Relaxed structures from a DFT study of the reaction Si2H6(g) → SiH3* + SiH3* (dissociative adsorption; SiH3 goes to the Ga atom and SiH3 to the As atom) at two top atoms that face each other across a trough (bare Ga and bare As) on clean GaAs(110)

They can include metastable forms and reference structures, such as a clean host or a free molecule. Learned potentials proposed many of the starting structures, and made any amorphous part.

A slab (As30Ga30H18Si2), relaxed in r2SCAN+rVV10 with the first 24 atoms held:
80
Lattice="11.9806 0 0 0 11.2954 0 0 0 27.5" pbc="T T F"
H 0 0.529 6.033
H 3.994 0.529 6.033
H 7.987 0.529 6.033
H 1.997 3.73 6
H 5.99 3.73 6
H 9.984 3.73 6
H 0 6.176 6.033
H 3.994 6.176 6.033
H 7.987 6.176 6.033
H 1.997 9.378 6
H 5.99 9.378 6
H 9.984 9.378 6
As 0 1.412 7.282
As 3.994 1.412 7.282
As 7.987 1.412 7.282
Ga 1.997 2.824 7.282
Ga 5.99 2.824 7.282
Ga 9.984 2.824 7.282
As 0 7.06 7.282
As 3.994 7.06 7.282
As 7.987 7.06 7.282
Ga 1.997 8.472 7.282
Ga 5.99 8.472 7.282
Ga 9.984 8.472 7.282
Ga -0.001 5.573 9.242
Ga 3.993 5.573 9.242
Ga 7.988 5.573 9.242
Ga 3.994 11.22 9.242
Ga 7.989 11.222 9.245
Ga 11.979 11.223 9.245
As 1.996 4.161 9.289
As 5.991 4.161 9.289
As 9.984 4.159 9.294
As 1.996 9.81 9.292
As 5.992 9.81 9.291
As 9.984 9.809 9.293
Ga 1.997 2.732 11.249
Ga 5.99 2.732 11.25
As -0.001 1.313 11.274
As 3.994 1.311 11.267
As 7.988 1.313 11.274
Ga 9.984 2.736 11.263
As 3.994 6.971 11.265
As 7.99 6.965 11.268
As 11.978 6.965 11.268
Ga 1.993 8.388 11.26
Ga 5.995 8.388 11.26
Ga 9.984 8.393 11.266
As 2 4.165 13.23
As 5.988 4.165 13.23
As 9.984 4.171 13.259
Ga 0.006 5.585 13.326
Ga 3.993 5.586 13.315
Ga 7.982 5.585 13.326
As 1.994 9.822 13.256
As 5.993 9.822 13.256
As 9.984 9.827 13.266
Ga 3.993 11.24 13.336
Ga 0.001 11.254 13.354
Ga 7.986 11.253 13.354
Ga 9.984 2.348 14.84
Ga 1.983 7.99 14.819
Ga 6.005 7.99 14.819
Ga 9.984 7.984 14.819
Ga 2.008 2.4 14.882
Ga 5.98 2.398 14.881
As 3.994 1.137 15.476
As 0.006 1.171 15.505
As 7.982 1.171 15.505
As 3.994 6.81 15.471
As 7.989 6.789 15.489
As 11.979 6.789 15.489
H 2.254 3.955 16.314
H 5.73 3.96 16.319
Si 2.815 4.037 17.71
Si 5.164 4.033 17.713
H 2.276 5.283 18.306
H 5.703 5.274 18.32
H 2.284 2.859 18.442
H 5.69 2.851 18.441

A slab (As30Ga30H18Si2), relaxed in r2SCAN+rVV10 with the first 24 atoms held:
80
Lattice="11.9806 0 0 0 11.2954 0 0 0 27.5" pbc="T T F"
H 0 0.529 6.033
H 3.994 0.529 6.033
H 7.987 0.529 6.033
H 1.997 3.73 6
H 5.99 3.73 6
H 9.984 3.73 6
H 0 6.176 6.033
H 3.994 6.176 6.033
H 7.987 6.176 6.033
H 1.997 9.378 6
H 5.99 9.378 6
H 9.984 9.378 6
As 0 1.412 7.282
As 3.994 1.412 7.282
As 7.987 1.412 7.282
Ga 1.997 2.824 7.282
Ga 5.99 2.824 7.282
Ga 9.984 2.824 7.282
As 0 7.06 7.282
As 3.994 7.06 7.282
As 7.987 7.06 7.282
Ga 1.997 8.472 7.282
Ga 5.99 8.472 7.282
Ga 9.984 8.472 7.282
Ga -0.001 5.573 9.242
Ga 3.995 5.571 9.241
Ga 7.986 5.574 9.243
Ga -0.001 11.221 9.242
Ga 3.993 11.221 9.244
Ga 7.989 11.222 9.243
As 1.996 4.16 9.292
As 5.991 4.16 9.289
As 9.984 4.161 9.295
As 1.995 9.808 9.292
As 5.992 9.81 9.291
As 9.984 9.807 9.292
As 3.993 1.314 11.27
As 7.988 1.313 11.269
As 11.978 1.315 11.268
Ga 1.997 2.735 11.26
Ga 5.99 2.732 11.251
Ga 9.983 2.739 11.264
As -0.001 6.961 11.27
As 3.993 6.966 11.264
As 7.986 6.965 11.268
Ga 1.995 8.387 11.261
Ga 5.989 8.39 11.26
Ga 9.985 8.384 11.26
As 5.99 4.163 13.231
As 1.998 4.168 13.258
As 9.98 4.171 13.263
Ga 0 5.588 13.333
Ga 4 5.586 13.32
Ga 7.978 5.588 13.329
As 2.001 9.82 13.256
As 5.988 9.83 13.253
As 9.98 9.819 13.253
Ga 0 11.236 13.333
Ga 7.989 11.248 13.34
Ga 3.993 11.254 13.347
Ga 1.997 2.339 14.829
Ga 9.981 2.336 14.83
Ga 1.986 7.987 14.82
Ga 5.983 7.999 14.815
Ga 9.985 7.989 14.82
Ga 5.989 2.418 14.908
As 0 1.147 15.488
As 3.994 1.158 15.498
As 7.986 1.152 15.487
As 3.993 6.801 15.475
As 7.978 6.808 15.481
As 11.976 6.794 15.494
H 5.948 3.893 16.331
H 7.937 3.989 17.691
Si 6.461 3.89 17.759
H 6.069 2.575 18.324
H 5.858 6.965 18.394
H 3.974 5.499 18.875
Si 5.447 5.645 18.927
H 5.891 5.527 20.342

A slab (As30Ga30H18Si2), relaxed in r2SCAN+rVV10 with the first 24 atoms held:
80
Lattice="11.9806 0 0 0 11.2954 0 0 0 27.5" pbc="T T F"
H 0 0.529 6.033
H 3.994 0.529 6.033
H 7.987 0.529 6.033
H 1.997 3.73 6
H 5.99 3.73 6
H 9.984 3.73 6
H 0 6.176 6.033
H 3.994 6.176 6.033
H 7.987 6.176 6.033
H 1.997 9.378 6
H 5.99 9.378 6
H 9.984 9.378 6
As 0 1.412 7.282
As 3.994 1.412 7.282
As 7.987 1.412 7.282
Ga 1.997 2.824 7.282
Ga 5.99 2.824 7.282
Ga 9.984 2.824 7.282
As 0 7.06 7.282
As 3.994 7.06 7.282
As 7.987 7.06 7.282
Ga 1.997 8.472 7.282
Ga 5.99 8.472 7.282
Ga 9.984 8.472 7.282
Ga 3.995 5.572 9.242
Ga 7.987 5.572 9.24
Ga 11.978 5.573 9.243
Ga 0 11.222 9.243
Ga 3.993 11.221 9.241
Ga 7.989 11.223 9.246
As 1.996 4.161 9.293
As 5.991 4.16 9.29
As 9.984 4.16 9.294
As 1.995 9.808 9.291
As 5.992 9.81 9.291
As 9.984 9.808 9.293
As 0.001 1.317 11.268
As 3.995 1.314 11.264
As 7.99 1.316 11.273
Ga 2 2.737 11.263
Ga 5.992 2.734 11.255
Ga 9.986 2.739 11.264
As 3.993 6.968 11.264
As 7.987 6.962 11.265
As 11.976 6.96 11.271
Ga 1.991 8.383 11.257
Ga 5.994 8.386 11.256
Ga 9.981 8.388 11.264
As 5.99 4.164 13.239
As 1.997 9.818 13.247
As 5.999 9.827 13.247
As 2.003 4.166 13.266
As 9.984 4.171 13.261
Ga 0.005 5.587 13.335
Ga 4.003 5.589 13.32
Ga 7.983 5.587 13.326
As 9.978 9.828 13.258
Ga 0 11.24 13.333
Ga 3.997 11.236 13.324
Ga 7.986 11.264 13.355
Ga 1.991 2.326 14.828
Ga 9.971 2.343 14.836
Ga 1.99 7.996 14.819
Ga 6.009 8.002 14.813
Ga 9.995 7.991 14.816
Ga 5.961 2.417 14.912
As 3.983 1.121 15.471
As 11.97 1.147 15.491
As 7.969 1.175 15.51
As 0.005 6.798 15.494
As 4.006 6.822 15.466
As 7.998 6.799 15.478
H 5.791 3.955 16.415
H 3.535 3.851 17.255
Si 4.948 3.999 17.675
H 6.268 6.879 18.169
H 5.342 2.795 18.452
Si 5.309 5.99 18.867
H 4.015 6.69 19.046
H 5.852 5.649 20.209
